Q: What does PBEsol (partly with r²SCAN force constants) + T-matrix and Boltzmann transport give for a Pt atom occupying a C lattice site in 3C-SiC (charge +2, no free-carrier scattering, 1e20 defects/cm³) (remark: the same calculation in r2SCAN missed its lab check on dopants that give free carriers; the defect's scattering is probably a little low; from a small supercell, whose images affect the defect strongly)?
A: The LTC at room temperature with the defect modelled solely by changes in interatomic force constants is 264 W/mK.

Q: What does r²SCAN + T-matrix and Boltzmann transport give for Ni at an interstitial site in wurtzite AlN (neutral, 1e20 defects/cm³) (remark: this method missed its lab check)?
A: The in-plane (⊥ c) lattice thermal conductivity at room temperature is 151 W/mK and the phonon thermal conductivity parallel to the c-axis at room temperature is 153 W/mK.

Q: What does PBEsol (partly with r²SCAN force constants) + T-matrix and Boltzmann transport give for a Ti atom occupying an In lattice site in ZnInGaO4 (R3m) (ordered model, charge +1, no free-carrier scattering, 1e20 defects/cm³, averaged over directions) (remark: the same calculation in r2SCAN missed its lab check on dopants that give free carriers; the defect's scattering is probably a little low; the change in the bonds probably reaches beyond the atoms calculated; the real, disordered material conducts heat much less well)?
A: The LTC at room temperature with the defect modelled solely by changes in interatomic force constants is 20.9 W/mK.

Q: What does PBEsol (partly with r²SCAN force constants) + T-matrix and Boltzmann transport give for H on C's site in C (Fd-3m) (neutral, 1 unpaired electron, H relaxed off the site, 1e20 defects/cm³) (remark: the same calculation in r2SCAN missed its lab check; leaves out scattering by the defect's spin or reorientation; from a small supercell, whose images affect the defect strongly)?
A: The lattice thermal conductivity at room temperature with defect scattering from the mass difference only is 1650 W/mK and the LTC at room temperature with the defect modelled solely by changes in interatomic force constants is 501 W/mK.

Q: What does HSE06 (partly with r²SCAN force constants) + T-matrix and Boltzmann transport give for Ni on Al's site in alpha-Al2O3 (R-3c) (charge -1, 2 unpaired electrons, no free-carrier scattering, 1e20 defects/cm³) (remark: the same calculation in r2SCAN missed its lab check on dopants that give free carriers; the defect's scattering is probably a little low; leaves out scattering by the defect's spin or reorientation)?
A: The in-plane (⊥ c) lattice thermal conductivity at room temperature is 32.0 W/mK and the phonon thermal conductivity parallel to the c-axis at room temperature is 33.0 W/mK.

Task: estimate the r²SCAN + T-matrix and Boltzmann transport result for interstitial Li in wurtzite GaN (P63mc) (charge +1, no free-carrier scattering, 1e20 defects/cm³, averaged over directions) (remark: this method missed its lab check on dopants that give free carriers; the defect's scattering is probably a little low).
Answer: LTC at room temperature with the defect modelled as massless and altering only the interatomic force constants 164 W/mK

Q: What does r²SCAN + T-matrix and Boltzmann transport give for a Na atom occupying a Ga lattice site in alpha-Ga2O3 (charge -2, no free-carrier scattering, averaged over directions) (remark: this method missed its lab check on dopants that give free carriers; the defect's scattering is probably a little low)?
A: The phononic thermal conductivity at room temperature with 1 × 10¹⁷ defects per cubic centimeter is 16.3 W/mK, the 300 K lattice thermal conductivity at a defect density of 1E18 cm-3 is 16.3 W/mK, the phononic thermal conductivity at room temperature with 1 × 10¹⁹ defects per cubic centimetre is 16.2 W/mK, the lattice thermal conductivity κ_L (300 K, 1e20 defects/cm³) is 15.2 W/mK and the lattice thermal conductivity at room temperature for a defect concentration of 1 × 10²¹ cm⁻³ is 10.7 W/mK.

Task: estimate the r²SCAN + T-matrix and Boltzmann transport result for a P atom occupying a Hf lattice site in baddeleyite-type HfO2 (charge +1, P relaxed off the site, no free-carrier scattering, 1e20 defects/cm³, axes a < b < c) (remark: this method missed its lab check on dopants that give free carriers; the defect's scattering is probably a little low; the host's anharmonic force constants fit less well than usual).
Answer: lattice thermal conductivity along the a axis at room temperature 8.88 W/mK, κ_ph (∥ b, T = 300 K) 9.61 W/mK and κ_ph (⊥ ab, T = 300 K) 7.83 W/mK